First-principles data

indium gallium zinc oxide (InGaZnO4) (P2/m), selenium-on-oxygen substitution (Se_O), Ga and Zn ordered in rows, charge +1, spin 1/2, on the O site with 2 Ga and 2 Zn at a mean 2.03 Å, about Cs symmetry, nucleus: O with 1 Zn at 1.94 Å and 3 In at 2.17 to 2.18 Å, 2.96 Å from the atom with the most spin
functional: HSE
remark: this charge is never the stable one
smallest-magnitude principal value of the ¹⁷O hyperfine tensor: -11.4 MHz
¹⁷O principal hyperfine coupling constant (middle by magnitude): -11.4 MHz
largest-magnitude principal value of the ¹⁷O hyperfine tensor: -46.3 MHz
core correction A1c to the ¹⁷O Fermi-contact hyperfine coupling: 9.94 MHz

gas-phase dissociative ionization e⁻ + GeMe2(OMe) → GeMe2 + OCH3⁺ (rearranged) + 2 e⁻
functional: PBE0-D3(BJ)//ωB97X-D3(BJ)
remark: not checked against measurements; a structure keeps a stray imaginary mode
thermochemical threshold Eth(0 K): 9.97 eV

a-HfO2 slab with 6.7 surface OH per nm², reaction [C4H9S]* + Hf(MeCp)2Me2 → Me* + [C4H9S]Hf(MeCp)2Me (Hf(MeCp)2Me2 = dimethylbis(methylcyclopentadienyl)hafnium) at a full inhibitor layer of butanethiol (bound by BuSH + OH* → C4H9S* + H2O; 3.3 per nm²), in-plane cell area 1.19 nm², pressure of the gas 10 Pa
functional: transition-state theory on rev-vdW-DF2//r2SCAN+rVV10
remark: not checked against measurements; an unconfirmed saddle; one patch of a glass that a learned potential made; with estimated vibrations
Arrhenius activation energy referenced to the adsorbed state at 250 °C: 1.53 eV
lg(k/s⁻¹) for the reaction starting from the adsorbed state, 250 °C: -3.9
log10 of the fraction of impinging molecules that react at 250 °C: -16.3

the gas-phase reaction MoMe5 → MoMe4 + Me
functional: a collision-limit estimate on ωB97M(2)//PBE0-D3(BJ)
remark: not checked against measurements
common logarithm of an upper bound on the high-pressure-limit rate constant in s⁻¹ at 200 °C: 2.4
common logarithm of an upper bound on the high-pressure-limit rate constant in s⁻¹ at 300 °C: 5.1
common logarithm of an upper bound on the high-pressure-limit rate constant in s⁻¹ at 400 °C: 7.0

diamond cubic elemental silicon, germanium–vacancy pair (Va_Si–Ge_Si), μ_tot(q = +2) = 0 μB, μ_tot(q = +1) = 1 μB
functional: HSE
(+2/+1) defect level above the top of the valence band: 0.08 eV
(+2/+1) defect level below the bottom of the conduction band: 1.06 eV

the intermediate in the aqueous oxidation of the Si-Sn bond of SiH2(OH)-SnH3 (a cluster model of SiGeSn) by peracetic acid, 3 further explicit waters, etchant at 1 mol/L, multistep oxidation; at this point: adduct
functional: B3LYP-D4/C-PCM
length of the Si–Sn bond to the leaving group: 2.622 Å

wurtzite zinc monoxide (P63mc), copper-on-zinc substitution (Cu_Zn), charge +1, spin 1, about C1 symmetry, nucleus: Zn with 4 O at 1.95 to 2.04 Å, 3.27 Å from the atom with the most spin
functional: DD-PBE0 on HSE06 geometries
remark: the isotropic part lacks core polarization
isotropic hyperfine coupling constant of ⁶⁷Zn: -3.86 MHz
b(⁶⁷Zn) (hyperfine convention A∥ = a + 2b): -0.51 MHz

a-SiO2 slab with 4.1 surface OH per nm², H2O adsorbed on a full inhibitor layer of methanesulfonic acid (bound by MeSO3H + OH* → CH3SO3* + H2O; 3.4 per nm²), 1.45 nm² of surface per supercell
functional: r2SCAN+rVV10
remark: one patch of a glass that a learned potential made; the slab has a lower form
dipole moment change per cell upon adsorption (positive end outward = positive): -0.04 e Å
zero-point energy correction to the adsorption energy: 0.09 eV
harmonic adsorption entropy at 250 °C and 1 bar: -130 J/(mol K)

Cl in place of one Ru atom 4.6 Å below the Ru(10-10) surface
functional: r2SCAN+rVV10 on rescaled rev-vdW-DF2 geometries
remark: the same calculation in rev-vdW-DF2 missed its lab check on pure metals
ΔE for host + HCl(g) → host with Cl replacing one Ru + ½ H2(g) + Ru(s): 4.64 eV

amorphous In-Ga-Zn-O (In:Ga:Zn = 3:1:1), In atom (bonded to 5 O at 2.05 to 2.28 Å), non-defective cell, melt-quench realization 3
functional: HSE06 on r2SCAN geometries
remark: such values missed their lab check, which had only other elements; a learned potential made the glass; the sign means little, as η is near 1
QCC C_Q for In-115: -243 MHz

W (110), bare, HfCl4 adsorbed on a full inhibitor layer of pentanenitrile (bound by BuCN → C5H8N* + ½ H2; 2.7 per nm²), less one molecule per cell,, 1.48 nm² of surface per supercell
functional: transition-state theory on optB88-vdW//r2SCAN+rVV10
remark: not checked against measurements; with estimated vibrations
Arrhenius E_des for intact molecular desorption at 250 °C: 2.11 eV
lg(k_des/s⁻¹), molecular desorption, T = 150 °C: -6.8
lg(k_des/s⁻¹), molecular desorption, T = 250 °C: -2.0
lg(k_des/s⁻¹), molecular desorption, T = 350 °C: 1.3

substrate-free Hf0.5Zr0.5O2 film 6 cation layers thick, cut parallel to the (100) plane of the monoclinic P21/c crystal, layered Hf/Zr ordering, 1 adsorbed HF per face, 27 Å² surface cell
functional: r2SCAN+rVV10
remark: not checked against measurements; sensitive to the arrangement of H
absolute value of the vacuum-level discontinuity across the film: 0.00 eV
Δ(E_vac − E_VBM) relative to the bare film (bulk VBM, mean of the two faces): 0.45 eV

Be-substituted rocksalt MgO (1 Be_Mg per 16-f.u. cell), (001) epilayer, +2% equibiaxial strain, Cm symmetry, pseudocubic axes chosen so that a ≤ b
functional: DFT-LDA
remark: the same calculation in PBEsol on the r2SCAN+rVV10 structure missed its lab check
optical dielectric constant ε_opt (E ∥ a): 3.18
bb component of the electronic dielectric tensor: 3.18
c-axis electronic dielectric constant: 3.12

clean C54 TiSi2(001) surface, Cl atom (bonded to Mo, and to Ti of the surface; one of 2 alike) of intact adsorbed MoO2Cl2, coverage = 0.64/nm2
functional: r2SCAN ΔSCF on r2SCAN+rVV10 geometries
remark: its lab check passed, but had no case like this; the thin slab distorts; the surface is metastable, as it has a lower form; partly dissociated, with a bond stretched by over 18%; at best metastable, as a reacted form is lower
Cl 2p3/2 BE (vs. EF, one-point calibration to experiment): 198.61 eV

Al(CH3)2* + ScBr3* → Al(CH3)2Br* + ScBr2* on Al3Sc(111) (Al/Sc termination)
functional: RPBE//rev-vdW-DF2
remark: the saddle is only one stage's, and another may be higher; a lower path, on which other bonds change too, may exist; DFT didn't follow the whole path
ΔE‡ from the separately adsorbed reactants: 1.22 eV

free pair of neutral neon and magnesium atoms, lowest state identified, atoms colliding head-on, vs. initial relative kinetic energy
functional: scalar-relativistic MP2
remark: not checked against measurements
turning-point distance for a collision energy of 1 eV: 1.916 Å
turning-point distance for a collision energy of 3 eV: 1.532 Å
turning-point distance for a collision energy of 10 eV: 1.243 Å
turning-point distance for a collision energy of 30 eV: 1.018 Å
turning-point distance for a collision energy of 100 eV: 0.779 Å
turning-point distance for a collision energy of 300 eV: 0.515 Å